Calculated properties

When a substitutional carbon impurity at the nitrogen site in TiN in P6_3/mmc, #194 (1 out of 18) is calculated with PBEsol, the average DOS within approximately ±0.4 eV of the Fermi level is 0.356 states/eV per atom. We ran PBE+D3(BJ) on W2MoS3Se3 in Cm, #8 (remark: doubtful) and found that its m_e* is 0.56 m_e. When the (11-20) face of NaBiSSe in R3m, #160 (8.3 Å slab) is calculated with HSE06@PBE, the calculated band-gap energy is 2.4 eV. We ran MACE-MPA-0 (machine-learned potential) on Li5CuNb2S8 in P-4m2, #115 (far configuration) and found that its binding energy E_b of the defect pair (negative for attraction) is 0.285 eV. We ran r2SCAN+rVV10 on HfSn2S2Se4 in Cm, #8 (remark: doubtful: it includes the strain energy of another functional's geometry) and found that its formation energy per atom is -0.8 eV/atom. We ran LDA on Cd substituting for Sr in calcite-type SrCO3 in R-3c (1 in 8) (remark: doubtful: it includes the strain energy of another functional's geometry) and found that its substitution energy is 4.9 eV. We ran PBEsol on a neutral indium vacancy (11-fold site) in In2Bi in P-6m2, #187 (supercell size: 27 atoms) and found that its average DOS within approximately ±0.4 eV of the Fermi level is 0.486 states/eV per atom. We ran r²SCAN on the (100) face of MgHg2Te3 in I-4m2, #119 (4.6 Å slab) and found that its E_vac − E_VBM is 5.5 eV. When the (10-10) face of RuCu2Al6 in P-3m1, #164 (7.1 Å slab) is calculated with PBE, the specific surface energy is 1.4 J/m². We ran PBE on the (110) face of MnSb4 in C2/m, #12 (7.9 Å slab) and found that its workfunction is 4.5 eV. When a (101) slab of MnGa (~9 Å thick ({111} of the parent cubic lattice), outermost Ga replaced by Sn) is calculated with PBEsol, the net magnetic moment μ is 1.3 μ_B/atom. We ran PET-OMat-S (machine-learned potential) on HfZrSn2S8 in C222, #21 and found that its frequency of the highest optical mode at Γ in the computed cell is 378.4 cm^-1. When the (100) face of CoCuAl2 in Pmn2_1, #31 (8.3 Å slab) is calculated with SevenNet-l3i5 (machine-learned potential), the specific surface energy is 1.5 J/m². When a substitutional molybdenum impurity at the tungsten site in TiWRh2 in P4/mmm, #123 (dopant: Mo, 12.5%) is calculated with r²SCAN, the lattice parameter a is 2.801 Å, the lattice constant c is 7.489 Å, the mean dopant–neighbour distance over the 12 closest atoms is 2.760 Å and the change in average atomic volume is -0.148 %. When a substitutional cadmium impurity at the thallium site in Li3TlTe3 in Pm-3m, #221 (1 out of 4) is calculated with PBEsol (remark: doubtful), the average DOS within approximately ±0.4 eV of the Fermi level is 0.393 states/eV per atom. We ran PET-OMAD-S (machine-learned potential) on the (10-10) face of TaMoN2 in P-3m1, #164 (7.5 Å slab) and found that its specific surface energy is 2.1 J/m². We ran SevenNet-0 (machine-learned potential) on Mg3In2SiO8 in Cm, #8 and found that its θ_D^el is 503.2 K. When the (100) face of TiMoC in I-4m2, #119 (6.3 Å slab) is calculated with MACE-MPA-0 (machine-learned potential), the specific surface energy is 2.2 J/m². When the (100) surface of Ta2Mo2CN in I-4m2 (8.7 Å film) is calculated with PBEsol, the average nearest-neighbor distance is 2.088 Å, the vertical distance between the film's topmost and bottommost nuclei is 6.987 Å and the shortest interatomic contact is 2.026 Å. We ran vdW-DF-C09 on the (100) face of ordered PtGe0.5Si0.5 in Pmma, #51 (7.3 Å slab) (remark: doubtful: it includes the strain energy of another functional's geometry) and found that its specific surface energy is 1.1 J/m². When a sheet of In3Ga3Se2Te4 in Cm (2 layers) is calculated with HSE06@PBE, the calculated band-gap energy is 1.6 eV. When P substituting for O (site 3 of 3) in alpha-CdSO4 in Pmn21 (1 in 16) is calculated with r²SCAN, the total spin moment m_s of the cell is 1 μ_B and the maximum local spin moment is 0.342 μ_B. When Ta2NbMo4 in Fmm2, #42 is calculated with SevenNet-l3i5 (machine-learned potential), the B_0 is 225 GPa. We ran RPBE on a substitutional nickel atom in body-centered cubic W (1 out of 32) (remark: doubtful: it includes the strain energy of another functional's geometry) and found that its substitution energy is 1.1 eV. We ran r²SCAN on a substitutional niobium impurity at the hafnium site in HfAl in P4/mmm, #123 (dopant: Nb, 25%) and found that its lattice parameter a is 2.945 Å, its lattice constant c is 4.155 Å, its mean dopant–neighbour distance over the 12 closest atoms is 2.942 Å and its change in average atomic volume is -2.765 %. We ran LDA on tetragonal FeTe in P4/nmm, #129 and found that its average DOS within approximately ±0.4 eV of the Fermi level is 0.690 states/eV per atom, its spin polarisation in the vicinity of the Fermi level is 16.00 % and its maximum local spin moment is 2.366 μ_B. In the lab, it shows an ordered moment of 2.3 μB (for Fe, approximate). We ran r²SCAN on the (010) face of Rh2Cu3Al5 in Cm, #8 (8.2 Å slab) and found that its average DOS within approximately ±0.2 eV of the Fermi level is 0.358 states/eV per atom. When the (010) surface of InSn in C2/m (10.1 Å film) is calculated with PBEsol, the workfunction is 4.0 eV. When ZrTiSn2S8 in P2, #3 is calculated with GLLB-SC, the calculated minimum direct energy gap is 0.960 eV. We ran PBE on SiO2 in P6222 (remark: doubtful: it includes the strain energy of another functional's geometry) and found that its formation energy per atom is -2.7 eV/atom. When SiO2 (α-quartz, P3121) is measured, the formation enthalpy is -911 kJ/mol (298 K). We ran PBEsol on InGa3AlAs5 in Imm2, #44 and found that its formation energy per atom is -0.3 eV/atom. We ran r²SCAN on ordered Sn0.25Si0.75 in Fmm2, #42 and found that its average distance d_avg from Sn to the 4 nearest atoms is 2.591 Å.